Simulation summary

formula & space group & system & method & remark & ²⁷Al Fermi contact coupling A_iso [MHz] & ²⁷Al anisotropic hyperfine constant b (A∥ = a + 2b) [MHz] \\
\hline
α-Al2O3 & R-3c & zirconium–silicon complex (Zr_{Al}–Si_{Al}), charge +1, spin 1/2, about C1 symmetry, nucleus: Al with 6 O at 1.84 to 1.98 Å, 3.57 Å from the atom with the most spin & PBEsol on HSE06 geometries & this charge is never the stable one; the isotropic part lacks core polarization & 14.3 & 0.80 \\
2H-AlN & - & titanium–silicon complex (Ti_{Al}–Si_{Al}), charge +1, spin 1/2, about C1 symmetry, nucleus: Al with 4 N at 1.88 to 1.89 Å, 3.13 Å from the atom with the most spin & HSE06 hybrid DFT & the isotropic part lacks core polarization & 8.72 & 1.11 \\